DFT results

GGA-PBEsol run on cubic TiN (#225), under (001)[100] shear, all other stress components relaxed (remark: not checked against measurements) finished: engineering shear strain γ at the ideal shear strength = 29.8 %
r²SCAN run on cubic NbN (#225), under (001)[110] shear, all other stress components relaxed (remark: not checked against measurements; in r2SCAN the structure is unstable, or nearly so, even before it's strained; another distortion may set in much earlier; earlier instabilities weren't tested) finished: engineering shear strain γ at the ideal shear strength = 43.7 %
GGA-PBEsol run on cubic Ta (#229), under (112)[11-1] shear, all other stress components relaxed (remark: not checked against measurements; the functionals may not fail in the same way) finished: engineering shear strain γ at the ideal shear strength = 42 %
r²SCAN run on AlN (P63mc), wurtzite structure, in shear on (11-20) along [0001], other stresses relaxed (remark: not checked against measurements; in r2SCAN an instability sets in before the peak) finished: engineering shear strain γ at the ideal shear strength = 28 %
RPBE run on orthorhombic NiSi (#62), MnP prototype, b < a < c setting, pure shear stress on (010) along [001], other strains free to relax (remark: not checked against measurements; not well converged with the k-mesh, so an early peak may not be real) finished: engineering shear strain γ at the ideal shear strength = 12.1 %
RPBE run on cubic SrTiO3 (#221), cubic perovskite-type, shear loading on the (001)[100] system, other σ_ij = 0 (remark: not checked against measurements; in r2SCAN the structure is unstable, or nearly so, even before it's strained; earlier instabilities weren't tested) finished: engineering shear strain γ at the ideal shear strength = 29.5 %
GGA-PBEsol run on cubic RuAl (#221), under (110)[1-10] shear, all other stress components relaxed (remark: not checked against measurements) finished: engineering shear strain γ at the ideal shear strength = 22.3 %
r²SCAN run on cubic Ir (#225), under (111)[1-10] shear, all other stress components relaxed (remark: not checked against measurements; in r2SCAN an instability sets in before the peak) finished: engineering shear strain γ at the ideal shear strength = 14 %
GGA-PBEsol run on ZnO (P63mc), wurtzite structure, in shear on (10-10) along [0001], other stresses relaxed (remark: not checked against measurements; in r2SCAN an instability sets in before the peak) finished: engineering shear strain γ at the ideal shear strength = 33.2 %
r²SCAN run on cubic NiAl (#221), under (123)[-1-11] shear, all other stress components relaxed (remark: not checked against measurements) finished: engineering shear strain γ at the ideal shear strength = 36.8 %
RPBE run on rhombohedral LiTaO3 (#161), LiNbO3-type crystal, [0-111] shear loading on (01-12), cell otherwise free to relax (remark: not checked against measurements) finished: engineering shear strain γ at the ideal shear strength = 12.9 %
RPBE run on cubic Mo (#229), under (112)[11-1] shear, all other stress components relaxed (remark: not checked against measurements; in r2SCAN an instability sets in before the peak) finished: engineering shear strain γ at the ideal shear strength = 35 %
RPBE run on hexagonal SiC (#186), 4H, relaxed (pure) shear in the (11-22)[11-2-3] system (remark: not checked against measurements) finished: engineering shear strain γ at the ideal shear strength = 31.5 %
GGA-PBEsol run on hexagonal Si3N4 (#176), β-Si3N4 type, pure shear stress on the (01-10) plane in the [2-1-10] direction (remark: not checked against measurements) finished: engineering shear strain γ at the ideal shear strength = 17.5 %
r²SCAN run on tetragonal WSi2 (#139), C11b crystal, shear plane (010), shear direction [100], cell otherwise free to relax (remark: not checked against measurements; in r2SCAN an instability sets in before the peak) finished: engineering shear strain γ at the ideal shear strength = 28 %
r²SCAN run on cubic BN (#216), under (111)[-1-12] shear, all other stress components relaxed (remark: not checked against measurements) finished: engineering shear strain γ at the ideal shear strength = 24.5 %
r²SCAN run on trigonal SiO2 (#152), α-quartz phase, sheared on the (10-11) plane in the [-12-10] direction, remaining stresses relaxed to zero (remark: not checked against measurements; the functionals may not fail in the same way; the indices depend on the axes' setting, which may be turned 180° about c from the usual one) finished: engineering shear strain γ at the ideal shear strength = 36.4 %
GGA-PBEsol run on orthorhombic TiSi2 (#70), C54, lattice parameters b < a < c, pure shear stress on (001) in the [110] direction (remark: not checked against measurements) finished: engineering shear strain γ at the ideal shear strength = 23.6 %
GGA-PBEsol run on tetragonal MoSi2 (#139), C11b crystal, shear plane (013), shear direction [100], cell otherwise free to relax (remark: not checked against measurements) finished: engineering shear strain γ at the ideal shear strength = 21 %
RPBE run on Si (Fd-3m), in shear on (001) along [100], other stresses relaxed (remark: not checked against measurements; in r2SCAN an instability sets in before the peak) finished: engineering shear strain γ at the ideal shear strength = 24.5 %
r²SCAN run on rhombohedral Al2O3 (#167), corundum lattice, sheared along [2-1-10] on the (0001) plane, remaining stresses kept at zero (remark: not checked against measurements) finished: engineering shear strain γ at the ideal shear strength = 17.5 %
RPBE run on MgO (Fm-3m), in shear on (111) along [11-2], other stresses relaxed (remark: not checked against measurements; in r2SCAN an instability sets in before the peak) finished: engineering shear strain γ at the ideal shear strength = 38.5 %
RPBE run on cubic CdTe (#216), under (111)[11-2] shear, all other stress components relaxed (remark: not checked against measurements; another distortion may set in much earlier) finished: engineering shear strain γ at the ideal shear strength = 56 %
r²SCAN run on monoclinic HfO2 (#14), baddeleyite-type, a < b < c setting, β = 100°, relaxed (pure) shear on the (011)[-100] slip system (remark: not checked against measurements; the functionals may not fail in the same way) finished: engineering shear strain γ at the ideal shear strength = 15.8 %
r²SCAN run on cubic Ge (#227), under (001)[110] shear, all other stress components relaxed (remark: not checked against measurements) finished: engineering shear strain γ at the ideal shear strength = 26.8 %
RPBE run on cubic C (#227), under (001)[100] shear, all other stress components relaxed (remark: not checked against measurements; in r2SCAN an instability sets in before the peak) finished: engineering shear strain γ at the ideal shear strength = 35 %
r²SCAN run on W (Im-3m), in shear on (001) along [100], other stresses relaxed (remark: not checked against measurements) finished: engineering shear strain γ at the ideal shear strength = 24.5 %
GGA-PBEsol run on rhombohedral LiNbO3 (#161), LiNbO3-type crystal, [1-100] shear loading on (0001), cell otherwise free to relax (remark: not checked against measurements) finished: engineering shear strain γ at the ideal shear strength = 14 %
r²SCAN run on Ni (Fm-3m), in shear on (111) along [11-2], other stresses relaxed (remark: not checked against measurements) finished: engineering shear strain γ at the ideal shear strength = 14 %
RPBE run on cubic Al (#225), under (111)[-1-12] shear, all other stress components relaxed (remark: not checked against measurements; in r2SCAN an instability sets in before the peak) finished: engineering shear strain γ at the ideal shear strength = 22.4 %
GGA-PBEsol run on hexagonal Ru (#194), under (10-10)[0001] shear, all other stress components relaxed (remark: not checked against measurements) finished: engineering shear strain γ at the ideal shear strength = 13.5 %
RPBE run on Ti (P63/mmc), in shear on (0001) along [1-100], other stresses relaxed (remark: not checked against measurements; in r2SCAN the structure is unstable, or nearly so, even before it's strained; sensitive to the electronic smearing; earlier instabilities weren't tested) finished: engineering shear strain γ at the ideal shear strength = 17.5 %